Computed values

| compound | case | method | remark | result |
|---|---|---|---|---|
| Si(001)-(2×1), otherwise clean, 1 subsurface Ge atom under the site | reaction GeH3* → GeH2* + H* (decomposition of an adsorbed fragment; the group's H moves to a surface Si atom that is two bonds from its site, and its Ge atom bonds to a surface Si atom that is three or more bonds from its site) at the two atoms of one dimer (Si-GeH3 and Si-H), 2.36 nm² cell | RPBE//r2SCAN+rVV10 | not checked against measurements | ΔE to the best-site product found -0.92 eV |
| the reaction WBr5* + H* → WBr4* + HBr* on W(110) | - | RPBE//rev-vdW-DF2 | this method puts whole depositions too far uphill | reaction energy relative to isolated adsorbed species, without coadsorbate interactions 1.33 eV |